1. rhodium (Fm$\bar{3}$m), randomly distributed substitutional Cu on Rh sites, defect-to-lattice-site ratio 12.0:100: PBEsol shortest distance from Cu to the nearest Cu 2.57 Å, shortest distance from Cu to the nearest Rh 2.61 Å, shortest distance from Rh to the nearest Rh 2.60 Å
2. W (Im-3m), randomly placed Cu atoms on W sites, 6.0 per 100 lattice sites: PBEsol shortest distance from Cu to the nearest Cu 2.58 Å, shortest distance from Cu to the nearest W 2.65 Å, shortest distance from W to the nearest W 2.65 Å